DFT results

| Compound | Symmetry | System | Method | Remark | Result | measured |
|---|---|---|---|---|---|---|
| AgTaO3 | C2/m | at 1.5 GPa | SCAN | - | hole effective mass m_h* harmonically averaged over directions 1.337 m₀ | - |
| CaN6 | Fddd | - | hybrid DFT (HSE06) | doubtful | hole effective mass m_h* harmonically averaged over directions 3.747 m₀ | - |
| Mg5SSeTe3 | R3m | -1.2% uniaxial strain along [1-100] | DFT-PBEsol | - | hole effective mass m_h* harmonically averaged over directions 0.492 m₀; elastic strain energy 0.516 meV atom⁻¹; applied uniaxial stress (σ > 0 for tension) -0.449 GPa | - |
| C3H6N8 | P-1 | external pressure of 0.5 GPa | HSE06+D3(BJ) | doubtful | hole effective mass m_h* harmonically averaged over directions 2.545 m₀ | - |
| Hf4Rh4Sb3As | P-43m | - | LAK | - | hole effective mass m_h* harmonically averaged over directions 0.309 m₀ | - |
| Mg2Zn3O5 | Imm2 | -1.5% biaxial strain in the (001) plane | DFT-PBEsol | doubtful | hole effective mass m_h* harmonically averaged over directions 0.775 m₀ | - |
| C7H9NO2Se | P1 | - | HISS | doubtful | hole effective mass m_h* harmonically averaged over directions 2.751 m₀ | - |
| As2SeOBr2 | Pm | - | r²SCAN+rVV10 | - | hole effective mass m_h* harmonically averaged over directions 1.155 m₀ | - |
| LiTiRhGe | F-43m | - | TASK | - | hole effective mass m_h* harmonically averaged over directions 0.783 m₀ | - |
| CsNa2Bi | Fm-3m | - | OFR2 | - | hole effective mass m_h* harmonically averaged over directions 0.137 m₀ | - |
| Sn4GeTe5 | I4 | under biaxial strain of +2% in the (001) plane | DFT (r2SCAN) | - | hole effective mass m_h* harmonically averaged over directions 0.136 m₀; elastic strain energy 8.823 meV atom⁻¹; average in-plane stress (tensile positive) 2.185 GPa | - |
| Cd5BeSSe5 | P3m1 | - | GLLB-SC | - | hole effective mass m_h* harmonically averaged over directions 0.354 m₀ | - |
| SrCaPb | Pnma | applied [010]–[001] shear of +3.6% | DFT-PBEsol | doubtful: the gap is so narrow that the bands may be inverted | hole effective mass m_h* harmonically averaged over directions 0.204 m₀ | - |
| C10H6Te2 | P-1 | -2.4% biaxial strain in the (001) plane | r²SCAN+D3(BJ) | - | hole effective mass m_h* harmonically averaged over directions 1.446 m₀; elastic strain energy 1.249 meV atom⁻¹; average in-plane stress (tensile positive) -0.759 GPa | - |
| GaSCl | Amm2 | under biaxial strain of +1.5% in the (001) plane | r²SCAN+D4 | - | hole effective mass m_h* harmonically averaged over directions 1.782 m₀; elastic strain energy 2.381 meV atom⁻¹; average in-plane stress (tensile positive) 1.124 GPa | - |
| B-Ta2O5 | C2/c | -4.5% uniaxial strain along [100], other dimensions held | DFT-PBEsol | doubtful | hole effective mass m_h* harmonically averaged over directions 4.001 m₀ | - |
| K2AgAuO2 | C2/m | - | r²SCAN+D3(BJ) | doubtful | hole effective mass m_h* harmonically averaged over directions 0.700 m₀ | - |
| Cs3ReO4 | Imm2 | - | AM05 | - | hole effective mass m_h* harmonically averaged over directions 2.925 m₀ | - |
| SrB2S4 | R-3 | +1% biaxial strain in the (0001) plane | DFT (r2SCAN) | - | hole effective mass m_h* harmonically averaged over directions 1.829 m₀; elastic strain energy 1.386 meV atom⁻¹; average in-plane stress (tensile positive) 1.004 GPa | - |
| LiMgSeH | R-3m | - | PBEsol+D3(BJ) | - | hole effective mass m_h* harmonically averaged over directions 0.607 m₀ | - |
| TlLaIn2Cl6 | R3 | - | AM05 | - | hole effective mass m_h* harmonically averaged over directions 2.148 m₀ | - |
| PNO | Cc | - | WC | - | hole effective mass m_h* harmonically averaged over directions 1.360 m₀ | - |
| Sr2SnO4 | P42/ncm | - | DFT (r2SCAN) | - | hole effective mass m_h* harmonically averaged over directions 1.897 m₀ | - |
| ZnO (zinc oxide) | P3m1 | (0001) in-plane biaxial strain of +3.6%, no out-of-plane cell relaxation | TASK | - | hole effective mass m_h* harmonically averaged over directions 0.733 m₀ | unstrained ZnO (P63mc): hole mass 0.59 m_e (overall value) |